NaScHfSe4 (P21/m), element: Na, temperature: 600, vacancies: 2 | PET-MAD corrected by r2SCAN, by classical dynamics | log10 of the Na tracer diffusion coefficient (or its upper bound) at 600 K with 2% Na vacancies, from MD with a DFT-corrected potential -4.89 cm²/s | log₁₀ of the MD-simulated 600 K Na ionic conductivity σ (Na vacancy fraction 2%, DFT-corrected machine-learning potential, may be an upper limit) -0.51 S/cm | activation energy of sodium self-diffusion with 2% vacancies on the sodium sublattice from molecular dynamics with a DFT-corrected interatomic potential 0.13 eV
Na3O(OH) (Pnma), element: Na, temperature: 600, vacancies: 2 | PET-MAD corrected by r2SCAN, by classical dynamics (remark: an upper limit) | log10 of the Na tracer diffusion coefficient (or its upper bound) at 600 K with 2% Na vacancies, from MD with a DFT-corrected potential -5.90 cm²/s | logarithm of the sodium ion conductivity (or its upper limit) at 600 K with 2% vacancies on the sodium sublattice -0.86 log₁₀ of S/cm
antifluorite sodium oxide, element: Na, temperature: 600, vacancies: 2 | PET-MAD corrected by r2SCAN, by classical dynamics | log10 of the Na tracer diffusion coefficient (or its upper bound) at 600 K with 2% Na vacancies, from MD with a DFT-corrected potential -6.47 cm²/s | logarithm of the sodium ion conductivity (or its upper limit) at 600 K with 2% vacancies on the sodium sublattice -1.07 log₁₀ of S/cm | activation energy of sodium self-diffusion with 2% vacancies on the sodium sublattice from molecular dynamics with a DFT-corrected interatomic potential 0.24 eV